DFT results

| compound | symmetry | case | functional | remark | result |
|---|---|---|---|---|---|
| MnTa$_3$ | #223 | Nb substituting for Ta, substituted fraction x = 1/24 | r2SCAN+rVV10 | - | density of states within about 0.4 eV of the Fermi energy 0.993 states/eV per atom |
| CoSiTi | #189 | - | BLYP | doubtful: the average over energy may be far from the value at the Fermi level itself, and can even change the other way | density of states within about 0.4 eV of the Fermi energy 0.710 states/eV per atom |
| TiAl6 | C2/m | - | DFT-PBEsol | - | density of states within about 0.2 eV of the Fermi energy 0.681 states/eV per atom |
| InPt$_2$SbSr | #11 | (010) slab, thickness t = 9.0 Å | HSE12s+SOC | doubtful: it includes the strain energy of another functional's geometry | surface energy per unit area 0.8 J m⁻² |
| BaSr2Au3Zn6Ga3 | Fmm2 | - | DFT-PBEsol | - | mean atomic volume 21 Å^3/atom |
| CoCu$_4$Ni | #8 | (010) slab, thickness t = 6.1 Å | DFT (r2SCAN) | - | magnetization M 0.4 Bohr magnetons per atom |
| Ba$_2$O$_5$W | #62 | Sn substituting for W, substituted fraction x = 1/4 | BEEF-vdW | - | net spin magnetisation per cell 2.001 μ_B; largest atomic spin magnetic moment 0.325 μ_B |
| Co$_2$ScTi | #123 | (110) slab, thickness t = 6.3 Å | DFT (r2SCAN) | doubtful | magnetization M 0.2 Bohr magnetons per atom |
| zinc-blende BP | - | Cr substituting for B, substituted fraction x = 1/27 | DFT (r2SCAN) | - | lattice parameter a 4.571 angstrom; avg. dopant–NN distance (4 neighbors) 2.195 angstrom; volumetric strain based on volume per atom 2.294 % |
| AlCuPd$_2$ | #139 | (100) slab, thickness t = 8.0 Å | vdW-DF2 | doubtful | density of states within about 0.2 eV of the Fermi energy 0.371 states/eV per atom |
| AlPt$_5$ | #123 | - | DFT (r2SCAN) | - | lattice parameter a 2.795 angstrom; c-axis length 11.47 angstrom; density 18.58 g/cm^3; average distance from each atom to its closest neighbor 2.690 angstrom; shortest interatomic distance d$_{min}$ 2.596 angstrom |
| Heusler Pd$_2$ScSn | #225 | (110) slab, thickness t = 4.6 Å | hybrid DFT (HSE06) | doubtful: it includes the strain energy of another functional's geometry | surface energy per unit area 1.2 J m⁻² |
| Al$_8$CoIr$_2$NiRh$_2$ | #44 | - | DFT (r2SCAN) | - | density of states within about 0.4 eV of the Fermi energy 0.383 states/eV per atom; excess enthalpy over a mechanical mixture of Amm2 IrCoRhAl$_4$ and Amm2 IrNiRhAl$_4$ 0.457 meV per atom |
| chalcopyrite As$_2$GeZn | #122 | Fe substituting for Ge, substituted fraction x = 1/8 | DFT-PBEsol | doubtful: the moment doesn't fit the electron count, so bands are partly filled on this k-mesh | net spin magnetisation per cell 1.839 μ_B; largest atomic spin magnetic moment 1.658 μ_B |
| AuO$_2$Rh | #194 | (10$\bar{1}$0) slab, thickness t = 5.3 Å | DFT-PBEsol | - | electron affinity χ 5.1 eV |
| AlAsGa$_7$Sb$_7$ | #160 | neutral Al-on-Ga antisite defect (site 2 of 7), supercell size: 48 atoms, reference: pure elements | SG4 | doubtful: it includes the strain energy of another functional's geometry | defect formation enthalpy ΔH$_f$ 0.1 eV |
| Sc2Co3Ga | P63/mmc | (10-10) surface, 4.3 Å film | PBEsol+DMFT | - | calculated bandgap energy 0.0 eV |
| As$_4$La$_2$Pt$_3$Ru | #115 | - | rev-vdW-DF2 | - | density of states within about 0.4 eV of the Fermi energy 0.509 states/eV per atom |
| Pt$_8$Ti | - | slab cut parallel to the (100) plane, t ≈ 8 Å, outermost Pt atoms replaced with Pd | hybrid DFT (HSE06) | - | density of states within about 0.2 eV of the Fermi energy 0.660 states/eV per atom |
| MoNb$_4$ | #87 | (110) slab, thickness t = 15.4 Å | HSE12 | - | E$_{vac}$ − E$_F$ 3.7 eV |
| AgF$_6$Rb$_2$Sc | #148 | - | r2SCANh | - | calculated bandgap energy 4.8 eV |
| Al$_3$CoRu$_2$ | #164 | - | DFT (r2SCAN) | - | lattice parameter a 4.152 angstrom; c-axis length 5.091 angstrom; density 7.471 g/cm^3; average distance from each atom to its closest neighbor 2.514 angstrom; shortest interatomic distance d$_{min}$ 2.501 angstrom |
| AlNb$_2$O$_8$Sc | #8 | S substituting for O (site 5 of 8), substituted fraction x = 1/32 | hybrid DFT (HSE06) | - | lattice parameter a 12.43 angstrom; b-axis lattice constant 3.823 angstrom; c-axis length 6.801 angstrom; avg. dopant–NN distance (2 neighbors) 2.283 angstrom; volumetric strain based on volume per atom 1.762 % |
| Co$_3$Ir$_2$Rh | #156 | - | vdW-DF-C09 | - | density of states within about 0.2 eV of the Fermi energy 1.205 states/eV per atom; spin polarisation near the Fermi level -27.03 %; largest atomic spin magnetic moment 1.657 μ_B |